DFT results

A surface Cu atom (bonded to 9 Cu, and to Cl of the adsorbate; level with the adsorbate-free surface's top heavy atom; one of 8 alike) beside reacted PCl3 (split into P (on Cu) and 3 × Cl (on Cu)) on bare Cu(111) (coverage 1.14 per nm²) was studied in r²SCAN on r²SCAN+rVV10 geometries (remark: other products may be lower), where its ground-state QTAIM charge of Cu equals 0.15 e, its final-state Bader charge of Cu, including the core-hole charge equals 0.64 e and its range (max − min) of Cu 2p3/2 shifts over like atoms in the initial-state approximation equals 0.15 eV.